r2SCAN with spin–orbit coupling predicts that electrons in Cs2RbYF6 (space group Fm-3m) has a Seebeck coefficient at 300 K (doping 1e+18 per cm³) of -400 μV/K, a Seebeck coefficient at 300 K (doping 1e+19 per cm³) of -209 μV/K and a Seebeck coefficient at 300 K (doping 1e+20 per cm³) of -66 μV/K.